Task: estimate the HSE06+D3 result for AlCaSiN₃ (space group Cc, no. 9).
Answer: V/N 11.4 Å3/atom

Q: What does PBEsol give for AlN?
A: The cell length a is 3.114 Å and the lattice constant c is 4.984 Å.
Experiment gives it a = 3.112, c = 4.98 Å.